Calculated properties

compound	symmetry	method	result
Au1 La1 Zn11	C2/m	r2SCAN	interband part of Im ε(ω) at a photon energy of 3 eV 11; interband part of Im ε(ω) at a photon energy of 5 eV 5.3
Ba1 Ca2 Ga4	Immm	r2SCAN	interband part of Im ε(ω) at a photon energy of 0.5 eV 22; interband part of Im ε(ω) at a photon energy of 0.75 eV 22; interband part of Im ε(ω) at a photon energy of 1 eV 18; interband part of Im ε(ω) at a photon energy of 1.25 eV 18; interband part of Im ε(ω) at a photon energy of 1.5 eV 18; interband part of Im ε(ω) at a photon energy of 2 eV 15
Nb4 Ru5 Sc1	P4/mmm	r2SCAN	interband part of Im ε(ω) at a photon energy of 3 eV 27; interband part of Im ε(ω) at a photon energy of 5 eV 18
MgPdTe	Pnma	r2SCAN	interband part of Im ε(ω) at a photon energy of 0.5 eV 6.6; interband part of Im ε(ω) at a photon energy of 0.75 eV 6.9; interband part of Im ε(ω) at a photon energy of 1 eV 7.6; interband part of Im ε(ω) at a photon energy of 1.25 eV 7.8; interband part of Im ε(ω) at a photon energy of 1.5 eV 9.2; interband part of Im ε(ω) at a photon energy of 2 eV 9.0
Mg1 Pd2	C2/m	r2SCAN	interband part of Im ε(ω) at a photon energy of 3 eV 9.6; interband part of Im ε(ω) at a photon energy of 5 eV 4.8
Co1 Ga1 Ir1 Mg1	F-43m	r2SCAN	interband part of Im ε(ω) at a photon energy of 3 eV 9.1; interband part of Im ε(ω) at a photon energy of 5 eV 7.0
Pt3 Ru1 Sc4	P4/mmm	r2SCAN	interband part of Im ε(ω) at a photon energy of 0.5 eV 59; interband part of Im ε(ω) at a photon energy of 0.75 eV 30; interband part of Im ε(ω) at a photon energy of 1 eV 21; interband part of Im ε(ω) at a photon energy of 1.25 eV 22; interband part of Im ε(ω) at a photon energy of 1.5 eV 15; interband part of Im ε(ω) at a photon energy of 2 eV 8.3
Se1 Te2 Y3	I4/mmm	r²SCAN+rVV10	interband part of Im ε(ω) at a photon energy of 3 eV 2.2; interband part of Im ε(ω) at a photon energy of 5 eV 9.0
Ba4 Cu1 Ir2 Zn1	P-6m2	r²SCAN+rVV10	interband part of Im ε(ω) at a photon energy of 0.5 eV 30; interband part of Im ε(ω) at a photon energy of 0.75 eV 36; interband part of Im ε(ω) at a photon energy of 1 eV 26; interband part of Im ε(ω) at a photon energy of 1.25 eV 14; interband part of Im ε(ω) at a photon energy of 1.5 eV 12; interband part of Im ε(ω) at a photon energy of 2 eV 12
Y4Sn2N	I4/mmm	r2SCAN	interband part of Im ε(ω) at a photon energy of 3 eV 8.6; interband part of Im ε(ω) at a photon energy of 5 eV 8.7
Ag3 Mg2 Sn1	P2/m	r2SCAN	interband part of Im ε(ω) at a photon energy of 0.5 eV 123; interband part of Im ε(ω) at a photon energy of 0.75 eV 72; interband part of Im ε(ω) at a photon energy of 1 eV 46; interband part of Im ε(ω) at a photon energy of 1.25 eV 38; interband part of Im ε(ω) at a photon energy of 1.5 eV 38; interband part of Im ε(ω) at a photon energy of 2 eV 26
Mo1 Ta2 Ti4	P-1	r2SCAN	interband part of Im ε(ω) at a photon energy of 3 eV 17; interband part of Im ε(ω) at a photon energy of 5 eV 13